{"formula": "ordered Si₀.₅Ge₀.₅", "sg": "P2/c", "case": "(001) plane strained biaxially by +3%", "xc": "PET-MAD-S 1.6 (machine-learned potential)", "strain energy [meV atom⁻¹]": 15.35, "⟨σ∥⟩ (tension positive) [GPa]": 4.598}
{"formula": "MgZn2O3", "sg": "P3m1", "case": "+1.5% biaxial strain in the (0001) plane", "xc": "DFT-PBE", "strain energy [meV atom⁻¹]": 3.396, "⟨σ∥⟩ (tension positive) [GPa]": 2.923}
{"formula": "TiWO5", "sg": "Pmc21", "case": "+1.5% shear strain between [001] and [010]", "xc": "DFT-PBEsol", "strain energy [meV atom⁻¹]": 0.251, "τ_shear [GPa]": 0.323}
{"formula": "Cs₂PdI₆", "sg": "Fm3̄m", "case": "uniaxially strained by +2% along [110], zero transverse strain", "xc": "MACE-MPA-0 (machine-learned potential)", "strain energy [meV atom⁻¹]": 0.598, "axial stress under uniaxial loading (tensile positive) [GPa]": 0.205}
{"formula": "ordered Ge₀.₁₂₅Si₀.₈₇₅", "sg": "Amm2", "case": "uniaxially strained by +1% along [001], zero transverse strain", "xc": "DFT-PBEsol", "strain energy [meV atom⁻¹]": 0.943, "axial stress under uniaxial loading (tensile positive) [GPa]": 1.497}
{"formula": "MnCo₄Ni₃", "sg": "P4̄m2", "case": "+3% equibiaxial strain in (100), other strain components zero", "xc": "PET-OMat-S (machine-learned potential)", "strain energy [meV atom⁻¹]": 22.26, "⟨σ∥⟩ (tension positive) [GPa]": 10.10}
{"formula": "Na₂TiMoO₆", "sg": "R3", "case": "(0001) plane strained biaxially by -1.5%", "xc": "PET-OMAD-S (machine-learned potential)", "strain energy [meV atom⁻¹]": 4.026, "⟨σ∥⟩ (tension positive) [GPa]": -3.941}
{"formula": "OsCoSb₄", "sg": "P2/m", "case": "(001) plane strained biaxially by -1%", "xc": "SevenNet-l3i5 (machine-learned potential)", "strain energy [meV atom⁻¹]": 1.684, "⟨σ∥⟩ (tension positive) [GPa]": -1.325}
{"formula": "ordered Sn₀.₂₅Ge₀.₃₇₅Si₀.₃₇₅", "sg": "Cm", "case": "-0.8% [001] uniaxial strain", "xc": "MACE-MPA-0 (machine-learned potential)", "strain energy [meV atom⁻¹]": 0.327, "axial stress under uniaxial loading (tensile positive) [GPa]": -0.533}
{"formula": "LuZr", "sg": "Cm", "case": "-2.4% uniaxial strain along [010], other dimensions held", "xc": "PET-OMAD-S (machine-learned potential)", "strain energy [meV atom⁻¹]": 4.966, "axial stress under uniaxial loading (tensile positive) [GPa]": -2.792}
{"formula": "ordered CuIn₀.₅Ga₀.₅O₂", "sg": "P3̄m1", "case": "uniaxially strained by +2% along [0001], zero transverse strain", "xc": "DFT-PBEsol", "strain energy [meV atom⁻¹]": 5.819, "axial stress under uniaxial loading (tensile positive) [GPa]": 7.819}
{"formula": "HfPt₃Se₈", "case": "atomically thin sheet, in-plane strain: +0.8%, biaxial", "xc": "GFN1-xTB (tight binding)", "strain energy [meV atom⁻¹]": 1.031, "mean in-plane stress (σxx + σyy)/2 (negative in compression) [N/m]": 0.508}
{"formula": "TiZrS4", "sg": "P3m1", "case": "+1.5% uniaxial strain along [11-20]", "xc": "PBE+D3(BJ)", "strain energy [meV atom⁻¹]": 1.709, "axial stress under uniaxial loading (tensile positive) [GPa]": 1.891}
{"formula": "ZrMoS₄", "sg": "P6̄m2", "case": "-0.8% [0001] uniaxial strain", "xc": "PBE+D3(BJ)", "strain energy [meV atom⁻¹]": 0.314, "axial stress under uniaxial loading (tensile positive) [GPa]": -0.485}
{"formula": "ordered Sb₂S₁.₅Te₁.₅", "sg": "C2/m", "case": "+1.5% equibiaxial strain in (100), other strain components zero", "xc": "MACE-MPA-0+D3(BJ) (machine-learned potential)", "strain energy [meV atom⁻¹]": 3.008, "⟨σ∥⟩ (tension positive) [GPa]": 1.084}
{"formula": "Co3Pt2Cu3", "sg": "P-4m2", "case": "+2.25% uniaxial strain along [001], other dimensions held", "xc": "MACE-MPA-0 (machine-learned potential)", "strain energy [meV atom⁻¹]": 4.553, "axial stress under uniaxial loading (tensile positive) [GPa]": 5.040}
{"formula": "ordered In₀.₅Al₀.₅Sb", "sg": "P4̄m2", "case": "-2.25% equibiaxial strain in (001), other strain components zero", "xc": "DFT (r2SCAN)", "strain energy [meV atom⁻¹]": 12.05, "⟨σ∥⟩ (tension positive) [GPa]": -2.808}
{"formula": "Al₃PAs₂", "sg": "Imm2", "case": "-1.5% [010] uniaxial strain", "xc": "GFN1-xTB (tight binding)", "strain energy [meV atom⁻¹]": 1.373, "axial stress under uniaxial loading (tensile positive) [GPa]": -1.376}
{"formula": "ordered In₀.₂₅Ga₀.₇₅Te", "sg": "P3m1", "case": "(0001) plane strained biaxially by +1.5%", "xc": "PBE+D3(BJ)", "strain energy [meV atom⁻¹]": 3.133, "⟨σ∥⟩ (tension positive) [GPa]": 1.089}
{"formula": "Ga₂AlN₃", "sg": "P3m1", "case": "(0001) plane strained biaxially by -1.5%", "xc": "MACE-MPA-0 (machine-learned potential)", "strain energy [meV atom⁻¹]": 6.596, "⟨σ∥⟩ (tension positive) [GPa]": -6.383}
{"formula": "BiSb (bismuth antimonide)", "sg": "R3m", "case": "uniaxially strained by +4.5% along [0001], zero transverse strain", "xc": "DFT-PBEsol", "strain energy [meV atom⁻¹]": 8.236, "axial stress under uniaxial loading (tensile positive) [GPa]": 1.596}
{"formula": "BC8 carbon", "case": "(110) plane strained biaxially by +2.4%", "xc": "Tersoff (force field)", "strain energy [meV atom⁻¹]": 18.70, "⟨σ∥⟩ (tension positive) [GPa]": 21.99}
{"formula": "Ti₃Nb₂Ru₅", "sg": "P2/m", "case": "-0.8% [100] uniaxial strain", "xc": "MACE-MPA-0 (machine-learned potential)", "strain energy [meV atom⁻¹]": 0.616, "axial stress under uniaxial loading (tensile positive) [GPa]": -1.622}
{"formula": "ordered In₀.₄Ga₀.₆N", "sg": "R3m", "case": "under +3% shear between [11̄00] and [112̄0]", "xc": "PET-MAD-S 1.6 (machine-learned potential)", "strain energy [meV atom⁻¹]": 3.318, "τ_shear [GPa]": 2.719}
{"formula": "rock-salt lithium fluoride", "case": "-0.5% [001] uniaxial strain", "xc": "DFT-PBE", "strain energy [meV atom⁻¹]": 0.113, "axial stress under uniaxial loading (tensile positive) [GPa]": -0.451}
{"formula": "InAlAsSb", "sg": "R3m", "case": "-0.5% uniaxial strain along [0001]", "xc": "DFT (r2SCAN)", "strain energy [meV atom⁻¹]": 0.215, "axial stress under uniaxial loading (tensile positive) [GPa]": -0.487}
{"formula": "rock-salt indium antimonide", "case": "+0.5% [111] uniaxial strain", "xc": "DFT (r2SCAN)", "strain energy [meV atom⁻¹]": 0.012, "axial stress under uniaxial loading (tensile positive) [GPa]": 0.071}
{"formula": "CuAu-ordered GaAlN2", "sg": "P-4m2", "case": "+3% uniaxial strain along [001], other dimensions held", "xc": "revTPSS", "strain energy [meV atom⁻¹]": 7.797, "axial stress under uniaxial loading (tensile positive) [GPa]": 7.996}
{"formula": "ordered VW₀.₅Mo₀.₅Te₄", "sg": "Pmm2", "case": "(010) plane strained biaxially by +0.75%", "xc": "rev-vdW-DF2", "strain energy [meV atom⁻¹]": 1.157, "⟨σ∥⟩ (tension positive) [GPa]": 1.017}
{"formula": "ordered Sn₀.₇₅Si₀.₂₅O₂", "sg": "Immm", "case": "(001) plane strained biaxially by +2.25%", "xc": "rigid-ion Morse (force field)", "strain energy [meV atom⁻¹]": 14.91, "⟨σ∥⟩ (tension positive) [GPa]": 9.198}
{"formula": "beta-silicon nitride", "sg": "P6₃/m", "case": "under +2.25% shear between [0001] and [112̄0]", "xc": "GFN1-xTB (tight binding)", "strain energy [meV atom⁻¹]": 1.281, "τ_shear [GPa]": 1.609}
{"formula": "AuAg", "sg": "Pm", "case": "under +2.25% shear between [010] and [001]", "xc": "EAM (force field)", "strain energy [meV atom⁻¹]": 0.739, "τ_shear [GPa]": 0.624}